1. monoclinic ZrO2 in P21/c, Nb on Zr's site, charge +1: r2SCAN average net Bader charge of 2 zirconium atoms at a distance of 3.4 Å from the defect centre 2.67 e, average net Bader charge of 3 zirconium atoms at a distance of 3.5 Å from the defect centre 2.66 e, Bader charge on a single Zr atom at 3.6 Å from the defect centre 2.67 e, Bader charge on a single O atom at 3.7 Å from the defect centre -1.30 e, average net Bader charge of 2 zirconium atoms at a distance of 3.9 Å from the defect centre 2.67 e